Computed values

At the r2SCAN+rVV10 level, a single Ir atom adsorbed on the Cl-passivated Si(100)-2×1 surface with one Cl per dimer atom (remark: this method missed its lab check on metal adatoms; the adatom is metastable, as it's lower once it enters or rearranges the surface; it lies within the top layers, so is no ordinary adatom) shows an atomic adsorption energy with respect to the isolated atom (negative means binding) of -5.946 eV.

According to GGA-PBEsol, a Mo self-adatom on Mo(110) with 25 at.% Pt in the outermost layer (remark: the same calculation in r2SCAN+rVV10 missed its lab check on metal adatoms; the added element's arrangement is assumed) has an atomic adsorption energy with respect to the isolated atom (negative means binding) of -6.067 eV.

According to RPBE, a Cu monomer on W(110) (remark: the same calculation in r2SCAN+rVV10 missed its lab check on metal adatoms) has an atomic adsorption energy with respect to the isolated atom (negative means binding) of -3.088 eV.

According to HSE06+D3(BJ)//r2SCAN+rVV10, a single Cu adatom on Ge(100)-(2×1), with one H on each dimer atom (remark: the same calculation in r2SCAN+rVV10 missed its lab check on metal adatoms; the adatom is metastable, as it's lower once it enters or rearranges the surface) has an atomic adsorption energy with respect to the isolated atom (negative means binding) of -1.297 eV.

According to GGA-PBEsol, a Mo monomer on Au(100) (remark: the same calculation in r2SCAN+rVV10 missed its lab check on metal adatoms; the adatom is metastable, as it's lower once it enters or rearranges the surface; functionals disagree on its spin) has an atomic adsorption energy with respect to the isolated atom (negative means binding) of -3.653 eV.

According to GGA-PBEsol, one Ru atom adsorbed on the Rh(111) slab with an applied equibiaxial tensile strain of 3% (remark: the same calculation in r2SCAN+rVV10 missed its lab check on metal adatoms; functionals disagree on its spin) has an atomic adsorption energy with respect to the isolated atom (negative means binding) of -5.802 eV.

According to GGA-PBEsol, an isolated Ru adatom on Ru(0001) with 0.25 ML N (remark: the same calculation in r2SCAN+rVV10 missed its lab check on metal adatoms; functionals disagree on its spin; the added element's arrangement is assumed) has an atomic adsorption energy with respect to the isolated atom (negative means binding) of -5.739 eV.

According to rev-vdW-DF2, a graphene-supported single Cu adatom (remark: the same calculation in r2SCAN+rVV10 missed its lab check on metal adatoms) has an atomic adsorption energy with respect to the isolated atom (negative means binding) of -0.409 eV.